compound	space group	system	functional	remark	electronic DOS in a window of about ±0.4 eV centered on the Fermi energy [states/eV per atom]
Zr4ZnGeC2	P-6m2	neutral Zn vacancy, 32-atom cell	DFT (PBE)	-	0.513
rhombohedral CdGe2Li2Si	R3m	lead at the lithium position (site 2 of 2), substitution level 1/8	DFT (PBEsol)	-	0.267
Al2GeI2	-	antimony at the germanium position in a sheet, substitution level 1/7	DFT (PBE)	-	0.234
PtBi2	P31m	Pb substituting for Bi (site 3 of 3), 5.56% Pb	DFT (PBE)	-	0.434
trigonal C4NbSi3	P3m1	boron at the carbon position (site 2 of 4), substitution level 1/16	DFT (PBEsol)	-	0.283
Ti3VC2N2	R3m	S substituting for C (next to 3 Ti and 3 V), 12.5% S	LAK	-	0.368
tetragonal PSbSr	P4/nmm	-	LAK	doubtful	0.187
monoclinic Ge2Pd3PtSi2	Pm	-	SCAN	-	0.253
monoclinic PdPt3Si4	Pm	neutral vacant platinum site (site 1 of 3), supercell size: 32 atoms	DFT (PBEsol)	-	0.244
tetragonal Fe	I4/mmm	neutral hydrogen interstitial, supercell size: 32 atoms	DFT (PBE)	doubtful: the result may have an error that comes from the set-up or the analysis	1.253
orthorhombic B2NbTi	Amm2	molybdenum at the niobium position, substitution level 1/7	DFT (PBEsol)	doubtful: it relaxed to a cell whose proportions differ from the given one's by over 8%	0.384
trigonal GeSSe	P-3m1	-	WC	-	0.185